{"compound": "overall deposition reaction WF6(g) + 3 H2O(g) → W(s) + 3/2 O2(g) + 6 HF(g)", "method": "CCSD(T) with measured sublimation enthalpies", "heat of reaction at 298 K (ΔH) [eV]": 9.31}
{"compound": "reaction 5 Ti(CH3)Cl3(g) + 27/2 Si2Cl6(g) + 5/2 H2(g) → Ti5Si3(s) + 24 SiCl4(g) + 5 CH4(g)", "method": "CCSD(T) with measured sublimation enthalpies and rev-vdW-DF2's formation energy of the solid", "heat of reaction at 298 K (ΔH) [eV]": -7.31}
{"compound": "the reaction Ru(PhEt)(chd)(g) + 35/4 O2(g) → Ru(s) + C6H6(g) + 8 CO2(g) + 9/2 H2(g) + 3/2 H2O(g)", "system": "PhEt: ethylbenzene, chd: 1,3-cyclohexadiene", "method": "ωB97M-V with measured sublimation enthalpies", "remark": "this method missed its lab check", "heat of reaction at 298 K (ΔH) [eV]": -37.04}
{"compound": "reaction Co(CH2CHCH2)(CO)3(g) + 4 SiH3Cl(g) → CoSi2(s) + 2 SiCl2(g) + 3/2 C2H2(g) + 3 CO(g) + 7 H2(g)", "method": "ωB97M-V with measured sublimation enthalpies and rev-vdW-DF2's formation energy of the solid", "remark": "this method missed its lab check", "heat of reaction at 298 K (ΔH) [eV]": 4.14}
{"compound": "the reaction Co(Me-amd)2(g) + 4 Zn(C2H5)2(g) → Co(s) + 4 Zn(g) + 10 C2H4(g) + 4 HCN(g) + 7 H2(g)", "system": "Me-amd: N,N'-dimethylacetamidinate", "method": "ωB97M(2) with measured sublimation enthalpies", "remark": "the same calculation in ωB97M-V missed its lab check", "heat of reaction at 298 K (ΔH) [eV]": 13.86}
{"compound": "the reaction Sc(Me-amd)3(g) + 13/2 SiCl4(g) → ScSi(s) + 11/2 SiCl2(g) + 3 C2H2(g) + 6 HCN(g) + 15 HCl(g)", "system": "Me-amd: N,N'-dimethylacetamidinate", "method": "ωB97M-V with measured sublimation enthalpies and rev-vdW-DF2's formation energy of the solid", "remark": "this method missed its lab check", "heat of reaction at 298 K (ΔH) [eV]": 38.10}
{"compound": "reaction Ni(iPr-amd)2(g) + 3/4 [AlH(CH3)2]2(g) → NiAl(s) + 1/2 Al(CH3)3(g) + 2 CH3CH(CH3)NC(CH3)NC(CH3)CH3(g) + H2(g) + 3/2 CH4(g)", "system": "iPr-amd: N,N'-diisopropylacetamidinate", "method": "ωB97M-V with measured sublimation enthalpies and rev-vdW-DF2's formation energy of the solid", "remark": "this method missed its lab check", "heat of reaction at 298 K (ΔH) [eV]": -1.08}
{"compound": "reaction 4/3 Al(CH3CH(CH2)CH3)3(g) + 1/2 [RhCl(CO)2]2(g) → RhAl(s) + 1/3 AlCl3(g) + 4 CH3C(CH2)CH3(g) + 2 CO(g) + 2 H2(g)", "method": "ωB97M-V with measured sublimation enthalpies and rev-vdW-DF2's formation energy of the solid", "remark": "this method missed its lab check", "heat of reaction at 298 K (ΔH) [eV]": 0.17}
{"compound": "reaction Cu(P(CH3)3)Cp(g) + 1/2 Al(C2H5)3(g) → Cu(s) + 1/2 Al(C2H5)2Cp(g) + 1/2 CpH(g) + P(CH3)3(g) + 1/2 C2H4(g)", "method": "ωB97M(2) with measured sublimation enthalpies", "remark": "the same calculation in ωB97M-V missed its lab check", "heat of reaction at 298 K (ΔH) [eV]": 0.51}
{"compound": "reaction 3 Al(CH3CH(CH2)CH3)3(g) + Ni(EtCp)2(g) → NiAl3(s) + 2 cyclo[C(CHCH3)CHCHCHCH](g) + 9 CH3C(CH2)CH3(g) + 11/2 H2(g)", "method": "ωB97M-V with measured sublimation enthalpies and rev-vdW-DF2's formation energy of the solid", "remark": "this method missed its lab check", "heat of reaction at 298 K (ΔH) [eV]": 6.19}
{"compound": "reaction 4 Al(CH3CH(CH2)CH3)3(g) + 9/2 [Cu(Me-amd)]2(g) → Cu9Al4(s) + 9 HMe-amd(g) + 12 CH3C(CH2)CH3(g) + 3/2 H2(g)", "system": "HMe-amd: N,N'-dimethylacetamidine, Me-amd: N,N'-dimethylacetamidinate", "method": "CCSD(T) with measured sublimation enthalpies and rev-vdW-DF2's formation energy of the solid", "heat of reaction at 298 K (ΔH) [eV]": 3.18}
{"compound": "the reaction Cu(hfac)(cod)(g) + 3 Al(CH3CH(CH2)CH3)3(g) → CuAl2(s) + Al(CH3CH(CH2)CH3)2(hfac)(g) + cod(g) + 7/2 CH3CH(CH3)CH3(g) + 7/2 CH3C(CH2)CH3(g)", "system": "cod: 1,5-cyclooctadiene, hfac: hexafluoroacetylacetonate", "method": "ωB97M-V with measured sublimation enthalpies and rev-vdW-DF2's formation energy of the solid", "remark": "this method missed its lab check", "heat of reaction at 298 K (ΔH) [eV]": -2.12}
{"compound": "reaction 6 AlH3(N(CH3)3)(g) + RhF6(g) → Rh(s) + 6 AlF(g) + 6 N(CH3)3(g) + 9 H2(g)", "method": "CCSD(T) with measured sublimation enthalpies", "heat of reaction at 298 K (ΔH) [eV]": -9.46}
{"compound": "the reaction Pt(acac)2(g) + 6 O2(g) → Pt(s) + 6 CO2(g) + 4 CO(g) + 7 H2(g)", "system": "acac: acetylacetonate", "method": "ωB97M-V with measured sublimation enthalpies", "remark": "this method missed its lab check", "heat of reaction at 298 K (ΔH) [eV]": -22.06}
{"compound": "the reaction Ni(acac)2(g) + 6 Zn(C2H5)2(g) → Ni(s) + 6 Zn(g) + 15 C2H4(g) + 4 CO(g) + 7 H2(g)", "system": "acac: acetylacetonate", "method": "ωB97M-V with measured sublimation enthalpies", "remark": "this method missed its lab check", "heat of reaction at 298 K (ΔH) [eV]": 16.88}
{"compound": "reaction 3/2 [Al(N(CH3)2)3]2(g) + 2 Ni(CO)4(g) → Ni2Al3(s) + 9 CH3NCH2(g) + 8 CO(g) + 9/2 H2(g)", "method": "ωB97M(2) with measured sublimation enthalpies and rev-vdW-DF2's formation energy of the solid", "remark": "the same calculation in ωB97M-V missed its lab check", "heat of reaction at 298 K (ΔH) [eV]": 20.64}
{"compound": "reaction 3 MoO2Br2(g) + 12 SiH3Cl(g) → MoSi2(s) + 2 MoOBr3(g) + 6 SiCl2(g) + 4 SiO(g) + 18 H2(g)", "method": "ωB97M(2) with measured sublimation enthalpies and rev-vdW-DF2's formation energy of the solid", "remark": "the same calculation in ωB97M-V missed its lab check", "heat of reaction at 298 K (ΔH) [eV]": 11.68}
{"compound": "the reaction 6 Al(CH3)3(g) + 1/2 [ScI3]2(g) → Al3Sc(s) + 3 AlI(g) + 18 CH3(g)", "method": "CCSD(T) with measured sublimation enthalpies and rev-vdW-DF2's formation energy of the solid", "heat of reaction at 298 K (ΔH) [eV]": 35.27}
{"compound": "reaction Ni(CH2CHCH2)2(g) + SiH2I2(g) → NiSi(s) + 3 C2H2(g) + 3 H2(g) + I2(g)", "method": "CCSD(T) with measured sublimation enthalpies and rev-vdW-DF2's formation energy of the solid", "heat of reaction at 298 K (ΔH) [eV]": 5.56}
{"compound": "reaction 3/2 [RhCl(CO)2]2(g) + 8 SiH2I2(g) → Rh3Si4(s) + 4 SiI4(g) + 6 CO(g) + 13/2 H2(g) + 3 HCl(g)", "method": "ωB97M-V with measured sublimation enthalpies and rev-vdW-DF2's formation energy of the solid", "remark": "this method missed its lab check", "heat of reaction at 298 K (ΔH) [eV]": -3.53}
{"compound": "net reaction TiI4(g) + 6SiH3Cl(g) = TiSi2(s) + SiI4(g) + 3SiH2Cl2(g) + 6H2(g)", "method": "ωB97M-V with measured sublimation enthalpies and rev-vdW-DF2's formation energy of the solid", "remark": "this method missed its lab check", "heat of reaction at 298 K (ΔH) [eV]": -1.66}
{"compound": "reaction NbCp(CO)4(g) + 10/3 SiH2I2(g) → NbSi2(s) + 5/3 CH3CCH(g) + 4/3 SiI2(g) + 4 CO(g) + 1/2 H2(g) + 4 HI(g)", "method": "ωB97M(2) with measured sublimation enthalpies and rev-vdW-DF2's formation energy of the solid", "remark": "the same calculation in ωB97M-V missed its lab check", "heat of reaction at 298 K (ΔH) [eV]": 6.96}
{"compound": "gas-to-solid reaction forming one TiSi(s) from TiBr4(g) and 3 SiH3N(CH3)2(g), with 3 HN(CH3)2(g), 2 SiBr2(g) and 3 H2(g) as by-products", "method": "CCSD(T) with measured sublimation enthalpies and rev-vdW-DF2's formation energy of the solid", "heat of reaction at 298 K (ΔH) [eV]": 3.56}
{"compound": "the reaction 2 [AlH(CH3)2]2(g) + 1/4 [CuCl]4(g) → CuAl(s) + 2 Al(CH3)3(g) + Al(CH3)2Cl(g) + 2 H2(g)", "method": "ωB97M-V with measured sublimation enthalpies and rev-vdW-DF2's formation energy of the solid", "remark": "this method missed its lab check", "heat of reaction at 298 K (ΔH) [eV]": -0.38}